First-principles data

formula	space group	case	theory	remark	result	experimental value
CsLiZrF6	P312	(0001)-plane biaxial strain: +3%	PET-MAD-S 1.6 (machine-learned potential)	-	volume 19.1 Å³/atom	-
RbMgCrCl6	P312	fixed RbMgCrBr6 cell	HSE06 hybrid DFT	doubtful	hole mass (harmonic mean over directions) 6.343 m_e	-
BaRuO4	I41/amd	-	r2SCAN meta-GGA	-	magnetic moment 0.00 μB/atom	-
CrV3P4	Pm	(001)-plane biaxial strain: -2%	HSEsol	-	calculated band gap 0.00 eV	-
LaYAg3Zn	Cm	+2% biaxial strain in the (100) plane	DFT (PBEsol)	-	volume 22.0 Å³/atom	-
CsNbCl6	R-3m	-	PBE0	-	calculated smallest direct gap 4.164 eV	-
ZrGa6	Fm-3m	-	DFT (PBEsol)	-	lowest optical phonon at the zone centre (negative if imaginary) 27.80 cm⁻¹	-
TiMnRuAl	F-43m	ferromagnetic alignment	DFT (PBEsol)	-	calculated band gap 0.00 eV	-
Fe3Al	I4/mmm	-	vdW-DF-cx	-	calculated band gap 0.00 eV	Fe3Al (Fm-3m): band gap 0 eV (metallic, no gap)
MgCdHgTe3	C2221	-	DFT (PBEsol)	-	calculated band gap 0.63 eV	-
SrMoS4	I41/amd	-	optB88-vdW	-	hole mass (harmonic mean over directions) 2.026 m_e	-
PtZn2Ga	P63/mmc	-	PET-OMat-S (machine-learned potential)	-	lowest optical phonon at the zone centre (negative if imaginary) 43.68 cm⁻¹	-